Calculated properties

Task: estimate the r2SCAN result for LaIr3AuB (P6/mmm).
Answer: states at the Fermi level per eV per atom of its element (La 5d) 0.33, states at the Fermi level per eV per atom of its element (La 4f) 0.067, states at the Fermi level per eV per atom of its element (Ir 5d) 0.83, states at the Fermi level per eV per atom of its element (Au 5d) 0.20 and states at the Fermi level per eV per atom of its element (B 2p) 0.24

Q: What does r²SCAN+U+rVV10 give for WTeCl₉ (P-1, no. 2)?
A: The effective density of valence states at 300 K is 7.7e+19 per cm³, the distance to the next valence band of its spin is 0.03 eV and the distance to the valence top of the other spin is 0.99 eV.

Q: What does r2SCAN give for EuGe₃ (P6₃/mmc, no. 194)?
A: The bulk modulus is 50 GPa.

Task: estimate the r2SCAN result for VAlB4 (P6/mmm).
Answer: reflectance (450 nm) 48 %, reflectance (550 nm) 55 %, reflectance (633 nm) 53 % and reflectance (650 nm) 54 %

Q: What does r2SCAN give for ZrSn₃ (Cmcm, no. 63)?
A: The resistivity times mean free path along worst axis is 47.1 ×10⁻¹⁶ Ω m².

Task: estimate the r2SCAN result for LaAuIn₆ (P4/mmm, no. 123).
Answer: electrons per atom (filled shells, La 5d) 1.9, band centre from the Fermi level (filled shells, La 5d) -2.19 eV, electrons per atom (filled shells, La 4f) 0.2, band centre from the Fermi level (filled shells, La 4f) -1.00 eV, electrons per atom (filled shells, Au 5d) 9.6 and band centre from the Fermi level (filled shells, Au 5d) -5.36 eV

Q: What does r²SCAN+rVV10 give for Ba₆P₂Br₃Cl (C2/m, no. 12)?
A: The states at the Fermi level is 0.36 per eV per atom.

Q: What does r2SCAN give for NiIrZnIn (F-43m)?
A: The nearest neighbours (Ir–In) is 2.66 Å and the nearest neighbours (Ni–Zn) is 2.66 Å.

Task: estimate the r2SCAN result for Sc₃Pt₄Zn₄ (Immm, no. 71).
Answer: unscreened plasma energy of free electrons 3.95 eV, least unscreened plasma energy over polarisations 3.25 eV, lowest plasmon 11.38 eV, plasmonic quality −ε1/ε2 at 633 nm 0.41, sunlight absorbed by an opaque piece 36 % and daylight through a 10 nm film 25 %

Q: What does r²SCAN+U give for Ca₂WMoO₆ (P2₁/c, no. 14)?
A: The electron density of states mass is 2.4 m_e, the effective density of conduction states at 300 K is 9.1e+19 per cm³, the distance to the next conduction band of its spin is 0.04 eV, the hole mass is 4.3 m_e, the hole density of states mass is 5.7 m_e and the effective density of valence states at 300 K is 3.4e+20 per cm³.

Q: What does r2SCAN give for LaAl2 (P63/mmc)?
A: The mean Bader charge (La) is 1.09 e and the mean Bader charge (Al) is -0.55 e.

Q: What does r2SCAN give for Mn₂Pd₈In (C2/m, no. 12)?
A: The elastic constant (C44) is 77.8 GPa, the elastic constant (C55) is 38.3 GPa, the elastic constant (C66) is 75.6 GPa, the elastic constant (C15) is -18.4 GPa, the elastic constant (C25) is -0.9 GPa and the elastic constant (C35) is 16.2 GPa.